Computed values

- Sr4Bi3I (space group Im-3m): r²SCAN+rVV10 volume 35.0 Å³/atom